Calculated properties

We ran r2SCAN meta-GGA on Li$_{6}$S$_{2}$Se in I4/mmm, tetragonal and found that its lattice constant a is 4.091 Å, its lattice constant c is 17.39 Å, its density is 2.108 g/cm³, its mean distance to the nearest neighbour is 2.494 Å, its shortest distance from S to its first shell of neighbours is 2.486 Å and its longest distance from S to its first shell of neighbours is 2.489 Å. When Zn$_{2}$Mg$_{2}$SeTe$_{3}$ in P$\bar{4}$m2, tetragonal is calculated with PBE0, the volume is 29.6 Å³ per atom. When Al$_{2}$AsPSe$_{6}$Te$_{2}$ in P1, triclinic is calculated with DFT (PBEsol), the elastic Debye temperature is 177.7 K. We ran HLE16 on GaSc$_{2}$Y$_{2}$N$_{5}$ in Immm, orthorhombic and found that its hole mass (harmonic mean over directions) is 0.440 m_e. When Ti6Nb4CoPd in I4/mmm is calculated with HSE06 hybrid DFT, the calculated band gap is 0.00 eV. When AlScN$_{2}$ in R3m, rhombohedral (biaxially strained by -3% in the (11$\bar{2}$0) plane, cell otherwise fixed) is calculated with LAK, the calculated smallest direct gap is 3.796 eV. We ran r2SCAN meta-GGA on GaKSe$_{2}$ in I$\bar{4}$2d, tetragonal and found that its volume is 28.9 Å³ per atom. When GaRu$_{8}$ in I4/mmm, tetragonal is calculated with HSE06 hybrid DFT, the calculated band gap is 0.00 eV. When Ga$_{4}$Ca$_{2}$Se$_{3}$S$_{5}$ in Pm, monoclinic is calculated with DFT (PBEsol) (remark: doubtful), the mean electron mass is 0.42 electron masses. We ran RPA@PBEsol on PtCo$_{2}$Mn$_{9}$ in P$\bar{3}$m1, trigonal (remark: doubtful: it includes the strain energy of another functional's geometry) and found that its energy of formation is 0.03 eV per atom. When yttrium monotelluride in P4/nmm, tetragonal (lattice fixed to that of ScTe) is calculated with DFT (PBEsol), the calculated band gap is 0.00 eV. In experiments on unstrained YTe (Fm-3m), the band gap is 0 eV (a metal, no gap). When α-elemental bismuth (uniaxial [1$\bar{1}$00] strain of -1.5%) is calculated with HSE12s, the density of states within about 0.2 eV of the Fermi level is 0.051 states/eV per atom, the energy relative to the unstrained cell is 1.424 meV/atom and the uniaxial stress, positive in tension is -0.822 GPa. When CsAsS$_{2}$ in R$\bar{3}$m, rhombohedral is calculated with DFT (PBEsol), the elastic constant C13 is 30.19 GPa, the elastic constant C33 is 102.9 GPa, the elastic constant C44 is 30.75 GPa, the Poisson's ratio (Hill average) is 0.242, the longitudinal speed of sound in a polycrystal is 4.411 km/s and the transverse speed of sound in a polycrystal is 2.575 km/s. When cubic barium zirconium oxide (uniaxial ε_[001] = +2%, ε$_{⊥}$ = 0) is calculated with DFT (PBEsol), the energy relative to the unstrained cell is 5.154 meV/atom and the uniaxial stress, positive in tension is 5.849 GPa. When Rh$_{2}$SrAs$_{2}$ in I4/mmm, tetragonal (uniaxial ε_[001] = +3.6%, ε$_{⊥}$ = 0) is calculated with HSE06 hybrid DFT, the lowest optical phonon at the zone centre (negative if imaginary) is 85.43 cm⁻¹. When CuCo$_{2}$Ti$_{3}$ in P$\bar{3}$m1, trigonal is calculated with DFT (PBEsol), the volume is 13.1 Å³ per atom.